Computed values

NbVC (space group I-42d) / mBEEF / density of states N(E) averaged over approximately E_F ± 0.4 eV: 0.649 states/eV per atom
MgSc2In3 (space group P2/m) / HISS / density of states N(E) averaged over approximately E_F ± 0.4 eV: 0.462 states/eV per atom
Mg6IrRh2Cu3 (space group C2/m) / r2SCAN / density of states N(E) averaged over approximately E_F ± 0.4 eV: 0.319 states/eV per atom
CoSi2 (space group I4/mcm) / WC / density of states N(E) averaged over approximately E_F ± 0.4 eV: 0.359 states/eV per atom
SnGeSi4 (space group P3m1), -0.8% uniaxial strain along [0001] / SCAN+rVV10 / density of states N(E) averaged over approximately E_F ± 0.4 eV: 0.066 states/eV per atom
NbWRu6Si4 (space group I4/mmm), -1% uniaxial strain along [001] / HSE06 / density of states N(E) averaged over approximately E_F ± 0.4 eV: 0.346 states/eV per atom
NbSi5Mo2Ru4 (space group I4/mmm) / r²SCAN+SOC / density of states N(E) averaged over approximately E_F ± 0.4 eV: 0.459 states/eV per atom
InGa2AsNSb (space group P1) / r2SCAN / density of states N(E) averaged over approximately E_F ± 0.4 eV: 0.059 states/eV per atom / mixing enthalpy with respect to Cm InGa2As2Sb and Cm InGa2N2Sb: 11.07 meV atom⁻¹